DFT results

Formula	System	Theory	Result
gaseous BiH3⁺	doublet, rearranged, cation of: bismuth trihydride	ωB97X-D3(BJ)	Hirshfeld charge on Bi 0.81 e; least positive Hirshfeld charge at a single H center 0.00 e; maximum Hirshfeld partial charge among the H atoms 0.10 e; Hirshfeld Nα − Nβ for the Bi atom 0.95; lowest Hirshfeld spin population on a single H atom 0.01; highest Hirshfeld spin population among the hydrogen atoms 0.02
gaseous BiOF	name: fluorooxobismuth	ωB97X-D3(BJ)	Hirshfeld charge on Bi 0.76 e; Hirshfeld charge on O -0.44 e; Hirshfeld charge on F -0.32 e